Calculated properties

According to HSE06 + SOC, holes in Sb4Se3S3 [P21/m] has a Seebeck coefficient at 600 K and a carrier concentration of 1e+18 cm⁻³ of 662 μV/K, a Seebeck coefficient at 600 K and a carrier concentration of 1e+19 cm⁻³ of 464 μV/K, a Seebeck coefficient at 600 K and a carrier concentration of 1e+20 cm⁻³ of 272 μV/K and a Seebeck coefficient at 600 K and a carrier concentration of 1e+21 cm⁻³ of 115 μV/K.
According to HSE06 + SOC, electrons in the conduction band of barium tungsten oxide (BaWO4) [Cmcm, #63] has a Seebeck coefficient at 600 K and a carrier concentration of 1e+18 cm⁻³ of -577 μV/K, a Seebeck coefficient at 600 K and a carrier concentration of 1e+19 cm⁻³ of -381 μV/K, a Seebeck coefficient at 600 K and a carrier concentration of 1e+20 cm⁻³ of -206 μV/K and a Seebeck coefficient at 600 K and a carrier concentration of 1e+21 cm⁻³ of -105 μV/K.
According to HSE06 + SOC, hole transport in SrSF [Cmce, #64] has a Seebeck coefficient at 600 K and a carrier concentration of 1e+18 cm⁻³ of 609 μV/K, a Seebeck coefficient at 600 K and a carrier concentration of 1e+19 cm⁻³ of 411 μV/K, a Seebeck coefficient at 600 K and a carrier concentration of 1e+20 cm⁻³ of 213 μV/K and a Seebeck coefficient at 600 K and a carrier concentration of 1e+21 cm⁻³ of 45 μV/K.
At the HSE06 + SOC level, holes in alpha-KNO3 [Pnma] (remark: The holes are so heavy that they may hop rather than move in bands, which the calculation assumes) shows a Seebeck coefficient at 600 K and a carrier concentration of 1e+18 cm⁻³ of 823 μV/K, a Seebeck coefficient at 600 K and a carrier concentration of 1e+19 cm⁻³ of 625 μV/K, a Seebeck coefficient at 600 K and a carrier concentration of 1e+20 cm⁻³ of 427 μV/K and a Seebeck coefficient at 600 K and a carrier concentration of 1e+21 cm⁻³ of 228 μV/K.